| Formula | Space group | Functional | Remark | Energy relative to the Cm structure [meV/atom] |
|---|---|---|---|---|
| rhombohedral MgZnO₂ | R3̄m, no. 166 | PBEsol+D3 | doubtful: the pseudopotential, basis or grid may have caused an error | -98.57 |
| GaBr2 | P-3m1 | HSE | doubtful: it includes the strain energy of another functional's geometry | 329.8 |
| SrRh2SiGe | P4/nmm | MS1 | doubtful: it includes the strain energy of another functional's geometry | 88.26 |
| tetragonal K₂TaNbO₆ | P4/mmm, no. 123 | GGA-PBEsol | - | 2.28 |